Computed values

MS0 gives NbVFe in Imma ((010) plane strained biaxially by -2.4%) a calculated electronic band gap of 0.00 eV. PBEsol gives SnCd3SSe3 in R3m (pressurized to 1 GPa) (remark: without LO-TO splitting) a highest phonon wavenumber at q = 0 (without LO–TO splitting) of 218 1/cm. HSE06 predicts that Ni2CuAl5 in Pm (remark: doubtful: it includes the strain energy of another functional's geometry) has an enthalpy of formation of -0.33 eV per atom. PET-OMAD-S (machine-learned potential) predicts that Cd3Zn3S2Te4 in Cm has a cell volume per atom of 27.8 Å³/atom. In experiments on YGe (Cmcm), the band gap is 0 eV (metallic, no gap). r2SCAN predicts that YGe in P2_1/m has a calculated electronic band gap of 0.00 eV. Experimentally, NbO2 (C4 (rutile type), P42/mnm) at ambient pressure has a = 4.82, c = 2.98 Å. Experimentally, NbO2 (rutile type, P42/mnm) at ambient pressure has a density of 5.9 g/cm³. PBEsol gives rutile niobium dioxide (pressurized to 2.5 GPa) a unit-cell parameter a of 4.907 Å, a lattice constant c of 2.876 Å, a crystallographic density Dx of 5.989 g/cm3 and an average nearest-neighbor distance of 2.004 Å. PBEsol predicts that scandium tantalate (ScTaO4) in I4_1md has a lowest zone-center optical phonon frequency (negative if imaginary) of 91.53 1/cm, a one-third of the trace of the high-frequency dielectric tensor of 5.270, an isotropically averaged refractive index n(λ → ∞) of 2.296 and an optical birefringence (extraordinary minus ordinary) of 0.085. HSE06 gives TiTa2Nb3 in P4/mmm (+1.5% axial strain in the [110] direction) a calculated electronic band gap of 0.00 eV. r2SCAN predicts that Sr2AlO3H in I4mm (pressurized to 12 GPa) has a unit-cell parameter a of 3.661 Å, a lattice constant c of 12.30 Å, a crystallographic density Dx of 5.061 g/cm3, an average nearest-neighbor distance of 2.057 Å, a minimum first-shell distance around H of 2.184 Å and a d_max from H to its first coordination shell of 2.676 Å. PET-MAD-S 1.6 (machine-learned potential) predicts that ScW5 in Cmmm has a lowest zone-center optical phonon frequency (negative if imaginary) of 137.8 1/cm. r2SCAN+SOC predicts that Pt2RhAuZn2 in I4/mmm has a DOS near EF (about ±0.4 eV) of 0.620 states/eV per atom and a ΔH_mix relative to Pt3AuZn2 (P4/mmm) and Rh3AuZn2 (P4/mmm) of -1.503 meV per atom. PBEsol gives B5N2As2Sb in R3m a cell volume per atom of 11.3 Å³/atom.